Computed values

When Ca2GeAs2 (P21/c) is calculated with r²SCAN, the mean Ca Bader volume is 14.6 Å^3, the mean Ge Bader volume is 21.5 Å^3 and the mean As Bader volume is 35.7 Å^3.
When CdRuCl6 (C2/m) is calculated with r²SCAN+rVV10, the shortest Ru–Cl bond length is 2.33 Å and the shortest Cd–Cl bond length is 2.64 Å.
When TmAgPb (P-62m) is calculated with HSE (remark: 4f levels left out), the calculated Eg is 0.0 eV.
We ran r²SCAN on SrNi2Sn2 (C2/m) and found that its mean Sr Bader volume is 19.4 Å^3, its mean Ni Bader volume is 17.3 Å^3 and its mean Sn Bader volume is 26.8 Å^3.
We ran r²SCAN+rVV10 on C3H8ON2 (P21212) and found that its E_form is -0.3 eV per atom.
We ran r²SCAN+U on Cs3MoF8 (I-42m) and found that its hole effective mass mh* in the (001) plane is 24 m₀.
We ran r²SCAN on Li6AsP (P-6m2) and found that its conduction-band density-of-states effective mass is 0.50 m₀, its electron effective density of states (Nc) at 300 K is 8.8e+18 per cm³, its splitting between the lowest and second-lowest conduction bands is 4.13 eV, its effective mass of holes is 0.93 m₀, its density of states effective mass of holes is 1.8 m₀ and its effective density of states in the valence band at 300 K is 6.2e+19 per cm³.
We ran r²SCAN+rVV10 on BaVP (P4/nmm) and found that its abs. cross section per particle volume (small sphere in water, 400–700 nm) is 20 μm²/μm³ and its abs. cross section per particle volume (small sphere in water, 700–1350 nm) is 8.3 μm²/μm³.
When SrNiRuAs2 (I-4m2) is calculated with r²SCAN, the Ni local moment is 0.26 μB and the Ru local moment is 0.19 μB.
We ran r²SCAN on YRh (Cmcm) and found that its calculated Eg is 0.0 eV.
We ran r²SCAN on MgAuGa (F-43m) and found that its mean Mg Bader volume is 6.4 Å^3, its mean Au Bader volume is 33.0 Å^3 and its mean Ga Bader volume is 20.1 Å^3.
When Hf2ZrZn3 (P4/mmm) is calculated with r²SCAN, the mean atomic volume is 18 Å³ per atom.